Q: What does PBEsol give for Ba3Sc2Cu2O5S2 (space group I4/mmm) (-2.25% uniaxial strain along [001], other dimensions held)?
A: The static dielectric constant is 22.3.

Task: estimate the PBEsol result for MgPtO$_3$ (space group Cmcm).
Answer: static dielectric constant 20.1